First-principles data

[rev-vdW-DF2] gaseous RhC5H3N2O2, the monomer of Rh2(C3H3N2)2(CO)4 (C3H3N2 has SMILES c1cn[n-]c1), from the crystal with space group Pnma, 4 formula units per primitive cell: dipole moment = 2.41 D
[scalar-relativistic r²SCAN] single gas-phase pair of neutral Se and I atoms, lowest state found, a positive value means I is the positive end of the dipole: dipole moment (1.3 Å apart) = 0.10 D, dipole moment (1.4 Å apart) = 0.25 D, dipole moment (1.5 Å apart) = 0.43 D, dipole moment (1.6 Å apart) = 0.62 D, dipole moment (1.8 Å apart) = 0.90 D, dipole moment (2 Å apart) = 0.99 D
[ωB97M-V without VV10//ωB97X-D3(BJ)] gaseous MoF, name: molybdenum monofluoride: dipole moment = 3.57 D
[scalar-relativistic r²SCAN] single gas-phase pair of neutral Nb and Mo atoms, lowest state found, a positive value means Mo is the positive end of the dipole: dipole moment (0.3 Å apart) = 0.40 D, dipole moment (0.35 Å apart) = 0.55 D, dipole moment (0.4 Å apart) = -1.27 D, dipole moment (0.45 Å apart) = -0.19 D, dipole moment (0.5 Å apart) = -0.09 D, dipole moment (0.6 Å apart) = -0.79 D
[ωB97M-V without VV10//ωB97X-D3(BJ)] gaseous RuOCl, name: chlorooxoruthenium (remark: a ground state's spin is unsure): dipole moment = 2.80 D
[scalar-relativistic r²SCAN] single gas-phase pair of neutral F and Pt atoms, lowest state found, a positive value means Pt is the positive end of the dipole: dipole moment (0.25 Å apart) = 1.12 D, dipole moment (0.3 Å apart) = 1.68 D, dipole moment (0.35 Å apart) = 1.64 D, dipole moment (0.4 Å apart) = 1.33 D, dipole moment (0.45 Å apart) = -1.97 D, dipole moment (0.5 Å apart) = -2.66 D
[ωB97M-V without VV10//ωB97X-D3(BJ)] gaseous V(iPr)Cl3, name: trichloro(isopropyl)vanadium: dipole moment = 3.01 D
[scalar-relativistic r²SCAN] an isolated pair of neutral Sb and Pt atoms, lowest electronic state found, positive if the Pt end is positive: dipole moment (1.5 Å apart) = -0.47 D, dipole moment (1.6 Å apart) = -0.25 D, dipole moment (1.8 Å apart) = -0.15 D, dipole moment (2 Å apart) = -0.30 D, dipole moment (2.2 Å apart) = -0.58 D
[ωB97M-V without VV10//ωB97X-D3(BJ)] gaseous AsH2(SiH3), name: (silyl)arsine: dipole moment = 0.28 D
[ωB97M-V without VV10//ωB97X-D3(BJ)] gaseous CF3NF2, name: pentafluoromethylamine: dipole moment = 0.52 D, mean static electronic polarizability = 4.56 Å³
[rev-vdW-DF2] gaseous Zn2(S2CNEt2)4, from the crystal with space group P21/c, 2 formula units per primitive cell: dipole moment = 0.00 D, lowest harmonic wavenumber = 6 cm-1, mean Zn-S bond length = 2.380 Å
[scalar-relativistic r²SCAN] single gas-phase pair of neutral Mn and Kr atoms, lowest state found, a positive value means Kr is the positive end of the dipole: dipole moment (3.25 Å apart) = 1.20 D, dipole moment (3.5 Å apart) = 0.77 D, dipole moment (3.75 Å apart) = 0.45 D
[PBE0-D3(BJ)] gaseous Sr(dmae)2, dmae: 2-dimethylaminoethoxo: dipole moment = 3.90 D, HOMO energy = -5.64 eV, calculated HOMO-LUMO gap = 4.76 eV, zero-point energy = 751.6 kJ/mol, standard entropy at 298 K = 551 J/(mol K), harmonic wavenumber of the strongest infrared band = 2976 cm-1
[ωB97X-D3(BJ)] gaseous IrHCl2: dipole moment = 0.20 D
[scalar-relativistic r²SCAN] an isolated pair of neutral S and Ge atoms, lowest electronic state found, positive if the Ge end is positive: dipole moment (0.5 Å apart) = -3.70 D, dipole moment (0.6 Å apart) = -0.51 D, dipole moment (0.7 Å apart) = 0.63 D, dipole moment (0.8 Å apart) = 0.22 D, dipole moment (0.9 Å apart) = -0.24 D, dipole moment (1 Å apart) = -0.65 D
[PBE0-D3(BJ)] gaseous Bi(SH)3: dipole moment = 2.86 D, HOMO energy = -7.17 eV, calculated HOMO-LUMO gap = 5.47 eV, zero-point energy = 70.8 kJ/mol, standard entropy at 298 K = 401 J/(mol K), harmonic wavenumber of the strongest infrared band = 307 cm-1